{"formula": "gaseous Ru(CO)2(PF3)⁻", "case": "doublet, anion of: dicarbonyl(trifluorophosphine)ruthenium", "xc": "ωB97X-D3(BJ)", "vibrational zero-point energy [eV]": 0.702}
{"formula": "solid Sc(C5H5)3", "case": "molecular crystal, space group P212121, 4 formula units per primitive cell, hypothetical packing copied from the Yb analogue", "xc": "rev-vdW-DF2", "mean distance between bonded scandium and carbon atoms [angstrom]": 2.577, "closest approach of carbon and hydrogen atoms in different molecules [angstrom]": 2.64, "smallest intermolecular H–H separation [angstrom]": 2.19, "smallest intermolecular C–C separation [angstrom]": 3.37, "closest approach of scandium and carbon atoms in different molecules [angstrom]": 4.15}
{"formula": "amorphous Ga-Zn oxide (Ga:Zn = 1:2)", "case": "Zn atom (neighbours O at 1.98, 1.98, 2.02 and 2.36 Å; nearest metal Zn at 2.81 Å; 1.38 Å from the defect) at an O vacancy (charge +1; the missing O was bonded to 1 Ga and 2 Zn; nearest metals Zn at 1.4 Å, Ga at 1.8 Å, Zn at 3.0 Å, Zn at 3.3 Å and Ga at 3.4 Å)", "xc": "HSE06 on r2SCAN geometries", "remark": "not checked against measurements; a learned potential made the glass; the isotropic part lacks core polarization; this form is never the stable one in HSE06", "⁶⁷Zn Fermi contact coupling constant [MHz]": 71.2, "principal ⁶⁷Zn HFCC (smallest in magnitude) [MHz]": 62.6, "⁶⁷Zn hyperfine principal value (intermediate in magnitude) [MHz]": 69.1, "largest-magnitude ⁶⁷Zn A-tensor principal component [MHz]": 81.7}
{"formula": "GeTe", "sg": "#160", "case": "polar rhombohedral structure, in tension along [10-10], other stresses relaxed", "xc": "r2SCAN", "transverse strain along [1̄21̄0] at 1% tensile strain [%]": -0.3, "transverse strain along [1̄21̄0] at 1.75% tensile strain [%]": -0.6, "transverse strain along [1̄21̄0] at 2.1% tensile strain [%]": -0.8}
{"formula": "β-Si₃N₄", "case": "osmium on the silicon site, M_tot = 1 μ_B at q = -1, M_tot = 0 μ_B at q = -2, metastable state at q = -2", "xc": "HSE06", "remark": "one charge is never the lowest (negative U)", "ΔQ (-1/-2) [amu^½ Å]": 2.33, "maximum atomic displacement between charge states -1 and -2 [angstrom]": 0.14}
{"formula": "SiO₂-covered Si₃N₄", "case": "Si atom (bonded to 1 O at 1.59 Å and 3 N at 1.67 to 1.93 Å; 0.0 Å from the defect's centre; 1.9 Å into the amorphous Si3N4 from the interface) at a Si dangling bond (backed by two N and one O) (charge +1; 1.9 Å into the amorphous Si3N4 from the interface) in a stack", "xc": "PBEsol ΔSCF on HSE06 geometries", "remark": "atoms' shifts narrowly missed their lab check; one small model of the interface; the frozen core made Si's shifts 12% too large in test molecules", "ΔEB(Si 2p) relative to the same atom in the defect-free system [eV]": 1.36, "contribution of initial-state effects to the silicon 2p XPS shift compared with the same atom without the defect [eV]": 1.57, "Si 2p chemical shift due to final-state effects, relative to the same atom in the defect-free system [eV]": -0.21}
{"formula": "an isolated pair of neutral H and Zr atoms", "case": "lowest electronic state found, relative to the separate atoms", "xc": "scalar-relativistic MP2", "remark": "not checked against measurements", "interaction energy at a separation of 1.2 Å [eV]": 1.967, "interaction energy at a separation of 1.3 Å [eV]": 0.295, "interaction energy at a separation of 1.4 Å [eV]": -0.894, "interaction energy at a separation of 1.5 Å [eV]": -1.599}
{"formula": "single nitrogen atom adsorbed on a suspended InSe monolayer", "xc": "HSE06", "remark": "the same atoms are lower as another defect; not checked against measurements", "E^f[D^0] with N₂(g) as the reservoir [eV]": 3.90}
{"formula": "amorphous Hf2Si2O5N2", "case": "reaction Si-O + H2O → Si-OH + H-O of one molecule with one Si-O bond, at one 1.59 Å bond picked as typical, with the attacked Si bonded to 3 O and 1 N, and the leaving O to 2 Si at an angle of 171° to the bond", "xc": "r2SCAN+rVV10", "remark": "barely checked against measurements; a learned potential made the glass; other bonds change too; probably about 0.2 eV too low, to judge by coupled cluster on molecules; the search is unsure in glasses with a metal; the highest of 2 saddles; includes the molecule's move from another atom, where it may react more easily; the attacked bond doesn't fully break; a higher saddle may lie on the way", "E_act with respect to the molecule's most favorable state next to the bond [eV]": 2.82}
{"formula": "gas-phase ion-pair formation e⁻ + Hacnac → CH3NHC(CH3)CHCO⁺ + CH3⁻ + e⁻", "case": "parent molecule: 4-methylamino-3-penten-2-one", "xc": "PBE0-D3(BJ)//ωB97X-D3(BJ)", "remark": "not checked against measurements", "thermochemical threshold at 0 K [eV]": 9.20}
{"formula": "V_O point defect at the 180° DW on (100) in o-ZrO₂ (Pca2_1)", "case": "tetragonal order retained and polar layers in registry across the DW, defect charge +2, site (0.25, 0.75, 0.25) of the nonpolar reference cell, O site coordination 3, 1 defect/51 Å² of DW", "xc": "r2SCAN+rVV10", "remark": "not checked against measurements; the defect changes its form as the wall passes; uncorrected for its images' field, which can attract the wall", "absolute difference in defect energy between the two domains [eV]": 0.008}
{"formula": "amorphous InGaZnO4 of low density (5.24 g/cm³)", "case": "O atom (neighbours Zn at 1.84 Å (which has 3 O), Ga at 1.85 Å (4 O), Zn at 1.89 Å (3 O); 2.8 Å from the defect) at an O vacancy (charge +2; the missing O was bonded to 1 In and 3 Zn; nearest metals In at 2.2 Å, Zn at 2.3 Å, Zn at 2.4 Å, Zn at 2.5 Å and Ga at 3.6 Å)", "xc": "r2SCAN ΔSCF", "remark": "not checked against measurements; a learned potential made the glass; includes a lasting rearrangement of the glass; without the cell's charged background, about 0.2 eV higher per unit of positive charge", "O 1s core-level binding energy shift relative to the O average in the defect-free film [eV]": 0.42}
{"formula": "Si located at the Σ5 (001) twist grain boundary of fcc Cu", "case": "substitutional at the most open Cu site, one solute per 0.64 nm²", "xc": "r2SCAN", "remark": "this method missed its lab check", "energy of the segregated solute minus that of the solute on a substitutional site in bulk Cu [eV]": 0.13}
{"formula": "RuAl(110) (clean surface)", "case": "surface Ru atom (bonded to 6 Al and 4 Ru, and to F and B of the adsorbate; 0.1 Å above the adsorbate-free surface's top heavy atom; one of 2 alike) beside intact adsorbed BF3, at a coverage of 1.00/nm²", "xc": "r2SCAN ΔSCF on r2SCAN+rVV10 geometries", "remark": "its lab check passed, but had no case like this; its calibration, in a metal, may not carry over", "Ru 3d5/2 core-level binding energy relative to EF (calibrated against one experimental peak) [eV]": 278.69}
{"formula": "gas-phase reaction B(OH)2 → B(OH) + OH", "xc": "r2SCAN-D4//PBE0-D3(BJ)", "remark": "not checked against measurements", "bond dissociation enthalpy, ΔH_298 [kJ mol⁻¹]": 439.2}
{"formula": "breakup of the free Mg(CF₃)₂⁻ ion into separated Mg(CF₃) and CF₃⁻ fragments", "xc": "ωB97M-V//ωB97X-D3(BJ)", "remark": "not checked against measurements", "dissociation energy (T = 0 K) [eV]": 2.32}
{"formula": "isolated slab of 6 cation layers cleaved from bulk rutile SnO₂ (P42/mnm) along the (101) plane", "case": "HF coverage of 3 per 27 Å² on each side", "xc": "r2SCAN+rVV10", "remark": "not checked against measurements", "surface energy γ (mean of both faces, relative to the crystal and free HF at 0 K) [J/m²]": -1.0, "energy relative to bulk rutile (P42/mnm) and isolated HF at 0 K [meV per cation]": -281.7, "adsorption energy per HF relative to the bare film (negative if favorable) [eV]": -1.656}
{"formula": "Si(111), with one H on each top Si atom", "case": "etch step (*Si)SiHF2 + HF(g) → *SiH + SiHF3(g) (HF breaking the last Si-Si back bond), 1.15 nm² cell", "xc": "ωB97M-V//r2SCAN+rVV10 with a CCSD(T) cluster correction", "remark": "r2SCAN+rVV10 missed its lab check on barriers", "intrinsic activation energy (relative to the adsorbed reactant) [eV]": 1.73, "transition state energy with respect to the separated reactants [eV]": 1.46, "reverse activation barrier relative to the adsorbed products [eV]": 3.08}
{"formula": "amorphous Ga-Zn oxide (Ga:Zn = 2:1)", "case": "Ga atom (with a share of the trapped electrons; neighbours O at 1.88, 1.92 and 1.93 Å; nearest metal Zn at 2.35 Å; 3.33 Å from the defect) at interstitial H (charge -1; as a hydroxyl; nearest metals Ga at 2.4 Å, Zn at 2.4 Å, Ga at 2.7 Å, Ga at 2.9 Å and Ga at 2.9 Å)", "xc": "r2SCAN", "remark": "such values missed their lab check; a learned potential made the glass; metals trap two of the electrons, and in HSE06 such forms are almost never as stable as charge +1; includes a lasting rearrangement of the glass", "C_Q(⁷¹Ga) [MHz]": -28.2, "EFG asymmetry parameter η": 0.20}
{"formula": "amorphous Al2O3 with 7.2 OH per nm²", "case": "reaction PhSH → SPh* + H* (by S-H scission; PhSH = benzenethiol), 1.11 nm² cell", "xc": "HSE06-D3(BJ)//r2SCAN+rVV10", "remark": "not checked against measurements; one patch of a glass that a learned potential made; the slab has a lower form", "final-state energy with products adsorbed, relative to reactants at infinite separation [eV]": -1.06}
{"formula": "Rh(111) with adsorbed BH₃ and no other surface species or termination layer", "case": "coverage 1.01 × 10¹⁴ cm⁻², molecular state", "xc": "vdW-DF2", "shortest adsorbate–surface B–Rh distance [angstrom]": 2.19}
{"formula": "elementary step HCOOH* → COOH* + H* on EtCp-covered Ru(0001) (1.9 EtCp nm⁻²)", "case": "surface cell area 1.59 nm²", "xc": "harmonic transition-state theory on optB88-vdW//rev-vdW-DF2", "remark": "the same calculation in rev-vdW-DF2 missed its lab check on clean surfaces' barriers; any barrier to entering the layer is left out", "log10 of the reactive sticking probability at 300 °C, assuming no blocking by the layer": -0.3}
{"formula": "reactant complex of the gas-phase reaction CoCp(CO) + SiH3OH → CoH(OSiH3)Cp(CO)", "case": "triplet; second reactant: a molecular model of a lone silanol, in its smallest model; surface modeled: silica", "xc": "PBE0-D3(BJ)//ωB97X-D3(BJ)", "remark": "not checked against measurements", "enthalpy change from the free reactants at 298 K [kJ mol⁻¹]": -27.0}
{"formula": "gas-phase dissociative electron attachment e⁻ + TaCl(NMe2) → TaCl + NMe2⁻", "xc": "ωB97M-V//ωB97X-D3(BJ)", "remark": "not checked against measurements; a ground state's spin is unsure; spin-contaminated", "thermochemical threshold at 0 K [eV]": 3.72}
{"formula": "O(2×1)/Mo(110) with threefold-hollow adsorption at θ_O = 0.5", "case": "Cl atom (bonded to Si, and to Mo of the surface) of intact adsorbed SiMe3Cl, at a coverage of 0.89/nm²", "xc": "r2SCAN ΔSCF on r2SCAN+rVV10 geometries", "remark": "not checked against measurements; at best metastable, as a reacted form is lower", "core-level Cl 2p3/2 binding-energy shift (relative to Cl bonded to Si in gaseous SiMe3Cl, after adding the adsorbate-free surface's work function) [eV]": -0.48, "initial-state part of the Cl 2p3/2 shift (relative to Cl bonded to Si in gaseous SiMe3Cl, after adding the adsorbate-free surface's work function) [eV]": 1.90, "final-state (screening) part of the Cl 2p3/2 shift (relative to Cl bonded to Si in gaseous SiMe3Cl, after adding the adsorbate-free surface's work function) [eV]": -2.38}
{"formula": "CoSi", "sg": "P213", "case": "F migration by the interstitial mechanism, under 1 bar each of HF and H2, as if the solution stayed dilute and no compound formed", "xc": "r2SCAN + harmonic transition-state theory", "remark": "not checked against measurements", "base-10 logarithm of the permeability in atoms per meter per second at 100 °C": -66.7, "base-10 logarithm of the permeability in atoms per meter per second at 400 °C": -28.9, "base-10 logarithm of the permeability in atoms per meter per second at 800 °C": -11.3}
{"formula": "polar orthorhombic (Pca21) ZrO2 with Y on 6.25% of the cation sites and Ta on 6.25% of the cation sites", "case": "(001) film at +2% biaxial strain, one quasi-random Zr28Y2Ta2O64 cell", "xc": "r2SCAN", "remark": "not checked against measurements", "one third of the trace of the static dielectric tensor at fixed strain": 30.0, "static relative permittivity εr along the film normal at constant strain": 32.1, "average high-frequency dielectric constant ε∞": 4.99, "long-axis (a) static dielectric constant, strain-clamped": 22.7, "low-frequency dielectric constant along [010], clamped cell": 35.2, "εc at fixed strain (static, polar axis)": 32.1}
{"formula": "splitting of the silicon model compound Si(OH)F₂-SiH₃ at the Si-Si bond by the F⁻ anion in water", "case": "3 additional explicit H₂O, etchant at 1 mol L⁻¹, associative reaction path", "xc": "ωB97M-V/SMD//B3LYP-D4", "remark": "this method missed its lab check", "electronic energy change from the isolated reactants to the product complex [kJ mol⁻¹]": -195.3}
{"formula": "clean (110) surface of tungsten", "case": "MoF6 adsorbed on a full inhibitor layer of trimethoxy(propyl)silane (bound by Si(nPr)(OMe)3 → SiC5H13O2* + CH2O* + ½ H2; 2.0 per nm²), less one molecule per cell,, lateral cell area 1.48 nm², under 10 Pa of gas", "xc": "transition-state theory on rev-vdW-DF2//r2SCAN+rVV10", "remark": "not checked against measurements; the reference layer relaxed to a lower form; with estimated vibrations", "lg θeq for molecular adsorption at 400 °C, with no reactions considered": 0.0}
{"formula": "In + Sb system (two neutral atoms in free space)", "case": "lowest electronic state found, relative to the separated-atom limit", "xc": "scalar-relativistic CCSD(T)", "remark": "not checked against measurements", "interaction energy at a separation of 1 Å [eV]": 290.6, "interaction energy at a separation of 1.1 Å [eV]": 184.0, "interaction energy at a separation of 1.2 Å [eV]": 117.1, "interaction energy at a separation of 1.3 Å [eV]": 75.25, "interaction energy at a separation of 1.4 Å [eV]": 48.77, "interaction energy at a separation of 1.5 Å [eV]": 31.76}
{"formula": "HfZrO4", "sg": "Pc", "case": "Mn on Hf's site, net spin 3 μB at charge 0 and 4 μB at charge -1", "xc": "r2SCAN", "remark": "such values missed their lab check", "photoluminescence linewidth at 0 K for recombination of a conduction-band electron with the defect in charge state 0 [eV]": 0.61}
{"formula": "gaseous SiCp", "case": "name: (cyclopentadienyl)silicon", "xc": "ωB97M-V//ωB97X-D3(BJ)", "cation relaxation energy (E_relaxed − E_neutral geometry) [eV]": -1.06}